DFT results

PBEsol predicts that Bi6O8S in R-3, no. 148 has a formation energy of -1.17 eV per atom.
vdW-DF-C09 gives Tl2LaNaI6 in R3, no. 146 (remark: doubtful: it relaxed to a cell whose proportions differ from the given one's by over 8%) a formation energy of -1.59 eV per atom.
AM05 gives SnMgPb2Te4 in R3m, no. 160 (remark: doubtful: it includes the strain energy of another functional's geometry) a formation energy of -0.46 eV per atom.
r2SCAN predicts that Li2C2N2TeSe in P3m1 has a formation energy of -0.26 eV per atom.
HSE06 predicts that Pt2Nb in Immm, no. 71 has a formation energy of -0.86 eV per atom.
r2SCAN predicts that Al3ZnCo4 in P4/mmm, no. 123 has a formation energy of -0.39 eV per atom.
LDA gives HfPd4Sn3 in R-3m (remark: doubtful: it includes the strain energy of another functional's geometry) a formation energy of -0.51 eV per atom.
PBEsol predicts that RuTi2 in P-3m1, no. 164 has a formation energy of -0.47 eV per atom.
HSE06 predicts that SnCr3 in Pm-3n, no. 223 (remark: doubtful: it includes the strain energy of another functional's geometry) has a formation energy of 1.15 eV per atom.
PBEsol predicts that KSbF4 in C2 has a formation energy of -2.53 eV per atom.
SevenNet-0 (machine-learned potential) predicts that Bi2InAu2 in P2_1/m, no. 11 (remark: doubtful: it relaxed to a cell whose proportions differ from the given one's by over 8%) has a formation energy of -0.09 eV per atom.
r2SCAN predicts that Na2TlFeO4 in P2/m has a formation energy of -1.45 eV per atom.